Calculated properties

PBEsol gives Cr2CuRuNi2Ga2 [C222] (remark: not the ground state) an E_form of -0.08 eV per atom.
LDA predicts that potassium hexafluorobromate [R-3] (remark: doubtful: it includes the strain energy of another functional's geometry) has an E_form of -1.83 eV per atom.
LDA predicts that Ga2S2Te [I4_1md] has an E_form of -0.65 eV per atom.
HSE06 gives Ti4VIr3 intermetallic [I4/mmm] (remark: doubtful: it includes the strain energy of another functional's geometry) an E_form of -0.93 eV per atom.
LDA gives Sc6BiSbPS3 [C2] an E_form of -1.64 eV per atom.
PBEsol gives Mg5CdO6 [P-6m2] an E_form of -2.41 eV per atom.
HSE06 gives ScIn2Te2S2 [Cm] an E_form of -0.86 eV per atom.
SOGGA predicts that ordered Ge0.625Si0.375 [P-43m] has an E_form of 0.01 eV per atom.
LDA predicts that LaScZn2 intermetallic [Fm-3m] has an E_form of -0.26 eV per atom.
HSE06 gives La6BiSe12 (lanthanum bismuth selenide) [R-3] an E_form of -1.76 eV per atom.
PET-OMat-S (machine-learned potential) gives InGa3AlP5 [Cm] an E_form of -0.41 eV per atom.
PET-OMat-S (machine-learned potential) predicts that ScAgSe2 (scandium silver selenide) [P3m1] has an E_form of -1.08 eV per atom.